{"formula": "the reactant complex of the gas-phase reaction CH3C(O)OH + SiH(NH2)3 → H2 + Si(NH2)3(OC(O)(CH3))", "case": "singlet; second reactant: a molecular model of a hydride on nitride; surface modeled: silicon nitride", "xc": "PBE0-D3(BJ)//ωB97X-D3(BJ)", "remark": "not checked against measurements", "enthalpy at 298 K relative to the separated reactants [kJ/mol]": -48.8}
{"formula": "gas-phase complex formed between MoCl5 and SiH(OSiH3)3 before they react to yield Mo(Si(OSiH3)3)Cl4 and HCl", "case": "doublet; second reactant: a molecular model of a hydride; surface modeled: silica", "xc": "PW6B95-D3(BJ)//ωB97X-D3(BJ)", "remark": "not checked against measurements", "enthalpy at 298 K relative to the separated reactants [kJ/mol]": -49.8}
{"formula": "gas-phase TaF5···SiH2Cl2 adduct formed prior to ligand exchange to TaHF4 and SiHCl2F", "case": "spin-zero state", "xc": "PBE0-D3(BJ)//ωB97X-D3(BJ)", "remark": "not checked against measurements", "enthalpy at 298 K relative to the separated reactants [kJ/mol]": -25.2}
{"formula": "reactant-side complex (gas-phase oxidative addition, Mo(CO)5 + SiH2Cl2 → Mo(SiH2Cl)Cl(CO)5)", "case": "spin-zero state", "xc": "r2SCAN-D4//ωB97X-D3(BJ)", "remark": "not checked against measurements", "enthalpy at 298 K relative to the separated reactants [kJ/mol]": -71.8}